Computed values

According to DFT (r2SCAN), Sc3RhZn3Ge2 in P-62m has an average Bader volume of Sc of 11.6 Å^3, an average Bader volume of Rh of 22.4 Å^3, an average Bader volume of Zn of 15.4 Å^3 and an average Bader volume of Ge of 25.2 Å^3.
According to DFT (r2SCAN), In4GaBi in P4/mmm has an average Bader volume of In of 25.6 Å^3, an average Bader volume of Ga of 22.8 Å^3 and an average Bader volume of Bi of 31.8 Å^3.